DFT results

At the harmonic transition-state theory on optB88-vdW//rev-vdW-DF2 level, the dissociation of adsorbed CH3OH to adsorbed CH3O and H on Rh(111) with 1.9 preadsorbed acetylacetonate ligands per nm² (1.57 nm² cell, acac: acetylacetonate) (remark: the same calculation in rev-vdW-DF2 missed its lab check on clean surfaces' barriers; the barrier may be too high, as the path starts above the reactants' lowest state; any barrier to entering the layer is left out) shows a log10 of the reactive sticking probability at 300 °C, assuming no blocking by the layer of -3.1. At the harmonic transition-state theory on optB88-vdW//rev-vdW-DF2 level, the dissociation of adsorbed BH3 to adsorbed BH2 and H on Mo(110) with 2.3 preadsorbed acetylacetonate ligands per nm² (1.75 nm² cell, acac: acetylacetonate) (remark: the same calculation in rev-vdW-DF2 missed its lab check on clean surfaces' barriers; the layer has a lower arrangement that the search missed; the barrier may be too high, as the path starts above the reactants' lowest state; any barrier to entering the layer is left out) shows a log10 of the reactive sticking probability at 300 °C, assuming no blocking by the layer of 0.0. At the harmonic transition-state theory on RPBE//rev-vdW-DF2 level, the reaction Ir(EtCp)(chd)* → Ir(chd)* + (EtCp)* on Ir(211) precovered with 1.6 (EtCp) per nm² (1.82 nm² cell, chd: 1,3-cyclohexadiene) (remark: the barrier may be far too high, as the path may not begin at the reactant's lowest pose; may be too fast, as any rise to the separated fragments isn't counted) shows a log10 of the reactive sticking probability at 300 °C, assuming no blocking by the layer of -26.4. According to harmonic transition-state theory on optB88-vdW//rev-vdW-DF2, the reaction Ru(chd)(CO)3* → Ru(cyclo[CH2CHCHCHCHCH])(CO)3* + H* on Ru(10-15) precovered with 11.8 H per nm² (1.69 nm² cell, chd: 1,3-cyclohexadiene) (remark: the same calculation in rev-vdW-DF2 missed its lab check on clean surfaces' barriers; may be too fast, as any rise to the separated fragments isn't counted) has a log10 of the reactive sticking probability at 300 °C, assuming no blocking by the layer of 0.0.